LDA gives the (031) surface of Zn24S23 in Pm (remark: may be polar) a surface energy of 0.8 J m-2.
r²SCAN predicts that the (20-1) surface of CoAlO3 in C2/m (no spin) has a surface energy of 1.1 J m-2.
r²SCAN gives the (100) surface of Pd6PtAu2Hg9 in Cmmm a surface energy of 0.8 J m-2.
r²SCAN predicts that the tetragonal LiPd$_4$ (231) surface in I4/m, no. 87 has a surface energy of 1.5 J m-2.
r2SCAN+rVV10 gives the monoclinic Cd$_6$ZnSb$_2$Te$_4$ (001) surface in P2$_1$/c, no. 14 (remark: perhaps lowered by a distortion) a surface energy of 0.5 J m-2.
PBEsol predicts that the tetragonal ZrTaIr$_2$SnSb (100) surface in P$\bar{4}$m2, no. 115 (remark: may be polar) has a surface energy of 2.1 J m-2.
r²SCAN predicts that the (100) surface of Lu2RuAl in Fm-3m has a surface energy of 1.5 J m-2.
r2SCAN+rVV10 gives the monoclinic In$_{23}$MoAs$_8$Te$_{24}$ (001) surface in Cm, no. 8 a surface energy of 0.4 J m-2.
r²SCAN predicts that the antiperovskite La$_3$SnC (210) surface (remark: perhaps lowered by a distortion) has a surface energy of 0.9 J m-2.
r²SCAN predicts that the monoclinic NaAg$_2$Mg$_2$Ga$_3$S$_8$ (10$\bar{1}$) surface in P2, no. 3 has a surface energy of 0.5 J m-2.
r2SCAN+rVV10 gives the (001) surface of Cs4CaH4S in I4/m a surface energy of 0.2 J m-2.
r²SCAN predicts that the cubic MgPt$_2$Al (110) surface in Fm$\bar{3}$m, no. 225 has a surface energy of 1.2 J m-2.
r2SCAN+rVV10 predicts that the rhombohedral BaB$_2$O$_4$ (11$\bar{2}$0) surface in R3c, no. 161 (remark: perhaps lowered by a distortion) has a surface energy of 0.8 J m-2.
r²SCAN gives the (0001) surface of Zr5Ir3C in P63/mcm a surface energy of 2.0 J m-2.
r2SCAN+rVV10 predicts that the cubic BaTaO$_3$ (210) surface in Pm$\bar{3}$m, no. 221 has a surface energy of 1.6 J m-2.
r²SCAN predicts that the triclinic Mg$_{15}$BeSi$_{16}$As$_{24}$P$_8$ (10$\bar{1}$) surface in P1, no. 1 has a surface energy of 0.9 J m-2.
r²SCAN gives the monoclinic Ca$_4$ScGa$_3$O$_{10}$ (201) surface in P2$_1$/c, no. 14 a surface energy of 1.3 J m-2.
r²SCAN gives the (001) surface of CuP15 in P21/c a surface energy of 0.1 J m-2.
r2SCAN+rVV10 predicts that the orthorhombic Rh$_2$Ge$_3$Te$_3$ (010) surface in Pca2$_1$, no. 29 has a surface energy of 0.2 J m-2.
r2SCAN+rVV10 gives the orthorhombic NaLiSnTe$_2$ (101) surface in Pnma, no. 62 a surface energy of 0.3 J m-2.
r²SCAN gives the (102) surface of LiCu3 in Pmmn a surface energy of 1.2 J m-2.
r²SCAN predicts that the monoclinic Sr$_4$Ag$_2$O$_5$ (10$\bar{2}$) surface in C2/m, no. 12 has a surface energy of 0.7 J m-2.
r²SCAN predicts that the monoclinic Ta$_3$O (310) surface in C2/m, no. 12 has a surface energy of 1.1 J m-2.
r²SCAN predicts that the (11-1) surface of GaAl3N4 in Cm has a surface energy of 2.3 J m-2.
r²SCAN predicts that the orthorhombic Ca$_5$Au$_2$Tl$_4$ (401) surface in Pbam, no. 55 has a surface energy of 0.7 J m-2.
r²SCAN gives the cubic Y$_2$Ir (110) surface in Fm$\bar{3}$m, no. 225 a surface energy of 1.1 J m-2.
r²SCAN predicts that the tetragonal Ag$_7$CuP$_8$N$_{16}$ (100) surface in P$\bar{4}$, no. 81 has a surface energy of 1.5 J m-2.
r²SCAN gives the (113) surface of Ta2Ru4SnGe in P4/mmm a surface energy of 1.9 J m-2.
r²SCAN gives the (331) surface of ZnBe3Te4 in P-43m a surface energy of 0.5 J m-2.
r²SCAN gives the orthorhombic Hf$_2$N (111) surface in Pnnm, no. 58 a surface energy of 2.2 J m-2.
r²SCAN gives the (110) surface of L10 MnGa in P4/mmm a surface energy of 1.3 J m-2.
r2SCAN+rVV10 gives the stannite Cu$_2$MgSnS$_4$ (001) surface a surface energy of 0.5 J m-2.